DFT results

When AsO₃Sc (space group R3m, no. 160) is calculated with MACE-MPA-0 (machine-learned potential), the volume per atom is 15.2 Å3/atom.